Computed values

Formula	Symmetry	Case	Theory	Remark	Result
hexagonal ZnSc₃O	P6₃/m, no. 176	-	vdW-DF3-opt1	-	computed bandgap 0.00 eV
tetragonal Hg₂Cd₃Se₅	I4̄m2, no. 119	uniaxial strain ∥ [100]: +1%	Stillinger-Weber (force field)	-	volume 28.0 Å³/atom
rhombohedral Ba₂NF	R3̄m, no. 166	+2.4% equibiaxial strain in (0001), other strain components zero	r2SCAN	without LO-TO splitting	highest phonon wavenumber at q = 0 (without LO–TO splitting) 367 1/cm
monoclinic Fe₂RuOsP₈	C2/m, no. 12	uniaxial strain ∥ [001]: +2%	HSE06	-	volume 13.6 Å³/atom
rhombohedral Ti₂NP	R3m, no. 160	-	MACE-MPA-0 (machine-learned potential)	-	G_VRH 112.3 GPa; modulus of elasticity (Hill average) 286.6 GPa; c11 322.4 GPa; c12 134.8 GPa; c13 162.4 GPa; c33 365.6 GPa
CaGa2Al2	P4/nmm	-	PBEsol	-	N(E) within ~0.2 eV of EF 0.222 states/eV per atom
monoclinic GaAl₂B₂P₅	Cm, no. 8	-	AM05	-	volume 16.4 Å³/atom
cubic WGe	P2₁3, no. 198	-	LDA+SOC	-	N(E) within ~0.2 eV of EF 0.613 states/eV per atom
Ti2GaAl3	R-3m	-	PET-MAD-S 1.6 (machine-learned potential)	without LO-TO splitting	highest phonon wavenumber at q = 0 (without LO–TO splitting) 554 1/cm
tetragonal InAg₂Mg₃	P4/mmm, no. 123	-	r2SCAN	-	N(E) within ~0.2 eV of EF 0.256 states/eV per atom
AuLi4	I4/mmm	-	HSE06	-	lowest zone-center optical phonon frequency (negative if imaginary) 137.4 1/cm
tetragonal NiZnYGe₂	I4̄m2, no. 119	-	PET-OMat-S (machine-learned potential)	-	G_VRH 47.24 GPa; modulus of elasticity (Hill average) 122.3 GPa; c11 163.2 GPa; c12 55.26 GPa; c13 72.58 GPa; c33 169.5 GPa
orthorhombic V₂Hf₂N₃	Imm2, no. 44	-	HSE06	-	N(E) within ~0.2 eV of EF 0.398 states/eV per atom
ZnSnO3	R3c	on the lattice of CdSnO3	r2SCAN	-	avg. NN distance rNN 2.070 Å; average nearest-neighbor distance at the 3-coordinate Zn site 2.058 Å
tetragonal CdPd₅P	P4/mmm, no. 123	-	optB88-vdW	-	N(E) within ~0.2 eV of EF 0.365 states/eV per atom
orthorhombic Sc₃B₄	Immm, no. 71	-	HSE06	-	computed bandgap 0.00 eV
tetragonal ZnBa₄	I4/mmm, no. 139	-	r2SCAN	-	bulk elastic modulus 11 GPa
tetragonal Pt₃Ir₅	P4/mmm, no. 123	lattice fixed to that of Ir₅Rh₃	r2SCAN	-	lowest zone-center optical phonon frequency (negative if imaginary) 55.80 1/cm
orthorhombic IrRuY	Imma, no. 74	-1.5% biaxial strain parallel to (001)	r2SCAN	without LO-TO splitting	highest phonon wavenumber at q = 0 (without LO–TO splitting) 243 1/cm
trigonal B₄N₂PAs	P3m1, no. 156	-	PBEsol	-	volume 9.1 Å³/atom
monoclinic Sc₂Te₂Se	Cc, no. 9	-	HSE06	-	lowest zone-center optical phonon frequency (negative if imaginary) 59.75 1/cm
Sn4PbSe5	I4/m	at 8 GPa	SOGGA	-	volume 23.5 Å³/atom
tetragonal B₂NP	P4̄m2, no. 115	under 4 GPa	r2SCAN	-	volume 8.5 Å³/atom
tetragonal In₄CuPt	I422, no. 97	-	PET-OMat-S (machine-learned potential)	without LO-TO splitting	highest phonon wavenumber at q = 0 (without LO–TO splitting) 179 1/cm